First-principles data

bare Ir(111), C atom (in C14H17Ru; bonded to H, 2 C and Ru, and to Ir of the surface) of the adsorbed product of the step Ru(EtCp)2 → C14H17Ru* + H* (Ru(EtCp)2 dissociates at a C-H bond of an ethyl's CH3), coverage 0.98 per nm² / RPBE ΔSCF on r2SCAN+rVV10 geometries (remark: not checked against measurements; the product may have lower forms) / EB(C 1s) + Φ(adsorbate-free surface) − EB(C 1s of C bonded to H, 2 C and Ru in gaseous Ru(EtCp)2, heavy neighbors at 1.43, 1.43 and 2.18 Å): 0.21 eV
silanol-terminated SiO2 (α-cristobalite, (101) face) with 4.9 single ≡Si–OH sites per nm², C atom (in C4H12NO3Si; bonded to 2 H, O and Si) of the adsorbed product of the step O-SiMe2(NMe2)* + O3 → O-SiMe(NMe2)(CH2-OOOH)* (earlier: SiMe2(NMe2)2 binds at O-H and loses NMe2 as HNMe2), at a coverage of 0.61/nm² / HSE06 ΔSCF on r2SCAN+rVV10 geometries (remark: not checked against measurements; the product may have lower forms) / carbon 1s core-level shift (CLS) vs. the C atom with 3 H and one Si as nearest neighbours in the free SiMe2(NMe2)2 molecule: 2.06 eV
0.25 ML O(hcp)/Ru(0001)-(2×2), C atom (bonded to O and S, and to 3 Ru of the surface) of intact adsorbed COS, at a coverage of 0.99/nm² / r2SCAN ΔSCF on r2SCAN+rVV10 geometries (remark: not checked against measurements; partly dissociated, with a bond stretched by over 18%; at best metastable, as a reacted form is lower) / XPS chemical shift of C 1s vs. C bonded to O and S in the free COS molecule, corrected by adding the adsorbate-free surface's work function: -4.66 eV / initial-state part of the C 1s shift (relative to C bonded to O and S in gaseous COS, after adding the adsorbate-free surface's work function): -0.32 eV / final-state (screening) part of the C 1s shift (relative to C bonded to O and S in gaseous COS, after adding the adsorbate-free surface's work function): -4.34 eV
hydroxylated monoclinic HfO2(001), with 7.6 bridging OH per nm², C atom (in C9H24HfN3; bonded to 2 H, N and C; one of 3 alike) of the adsorbed product of the step O-H* + Hf(NEtMe)4 → O-Hf(NEtMe)3* + HNEtMe, coverage 0.95 per nm² / r2SCAN ΔSCF on r2SCAN+rVV10 geometries (remark: not checked against measurements; the product may have lower forms) / C 1s binding energy shift relative to C bonded to 2 H, N and C in gas-phase Hf(NEtMe)4: -0.47 eV / initial-state part of the C 1s shift (relative to C bonded to 2 H, N and C in gaseous Hf(NEtMe)4): 0.44 eV / final-state (screening) part of the C 1s shift (relative to C bonded to 2 H, N and C in gaseous Hf(NEtMe)4): -0.91 eV
bare α-Al2O3(0001), C atom (in C2H3O2; bonded to 3 H and C) of reacted acetic acid (split into C2H3O2 (on Al) and H (on O)), coverage 0.73 per nm² / HSE06 ΔSCF on r2SCAN+rVV10 geometries (remark: not checked against measurements; other products may be lower) / C 1s core-level shift (CLS) from the line of C with bonds to 3 H and to C in gas-phase AcOH: -0.91 eV
half-monolayer (2×1) phase of O in triply coordinated sites on Mo(110), C atom (in C2H6N; bonded to 3 H and N; C-N 1.47 Å) of reacted Ta(NMe2)5 (split into C8H24N4Ta (on Mo and O) and C2H6N (on Mo)), at a coverage of 0.89/nm² / PBEsol ΔSCF on r2SCAN+rVV10 geometries (remark: not checked against measurements; other products may be lower) / ΔBE(C 1s) vs. C bonded to 3 H and N in Ta(NMe2)5(g), after adding the work function Φ of the adsorbate-free surface: -0.20 eV
Si(111), with one CH3 on each top Si atom, C atom (in CO2; bonded to 2 O, and to C of the surface) of reacted CO2 (turned into C2H3O2 (with CH3 from the slab, on Si)), coverage 0.87 per nm² / HSE06 ΔSCF on r2SCAN+rVV10 geometries (remark: not checked against measurements; other products may be lower; less sure, as electrons probably drifted into a level that the hole pulls down) / shift in C 1s core ionisation energy relative to carbon attached to 2 O in CO2 gas: -5.47 eV
clean (110) surface of tungsten, C atom (in CH3; bonded to 3 H, and to 3 W of the surface; one of 2 alike) of reacted GaMe3 (split into CH3Ga (on W) and 2 × CH3 (on W)), at a coverage of 0.88/nm² / r2SCAN ΔSCF on r2SCAN+rVV10 geometries (remark: not checked against measurements; other products may be lower) / shift in carbon 1s binding energy from that of carbon bonded to 3 H and Ga in trimethylgallium vapour, on adding the work function of the surface without the adsorbate: -0.29 eV / initial-state part of the C 1s shift (relative to C bonded to 3 H and Ga in gaseous GaMe3, after adding the adsorbate-free surface's work function): 2.78 eV / final-state (screening) part of the C 1s shift (relative to C bonded to 3 H and Ga in gaseous GaMe3, after adding the adsorbate-free surface's work function): -3.07 eV